Compound	Space group	Functional	Result
Nb2Pd2LiAg intermetallic	Amm2	DFT (LDA)	density of states within about 0.2 eV of the Fermi level 0.730 states/eV per atom
Ni5In intermetallic	P-62m	DFT (PBEsol)	density of states within about 0.2 eV of the Fermi level 1.381 states/eV per atom; spin polarisation near the Fermi level -53.17 %; shear modulus (Hill average) 64.24 GPa; Young's modulus (Hill average) 172.6 GPa; elastic constant C11 257.2 GPa; elastic constant C12 147.5 GPa
Heusler MnCo2Sb	-	DFT (r2SCAN)	density of states within about 0.2 eV of the Fermi level 0.195 states/eV per atom; mean Fermi velocity 8.206 10⁵ m/s; spin polarisation near the Fermi level 99.80 %; largest spin moment on one atom 3.667 μB
Ca2AuPd	P4/mmm	HSE12s	density of states within about 0.2 eV of the Fermi level 0.279 states/eV per atom; mean Fermi velocity 9.925 10⁵ m/s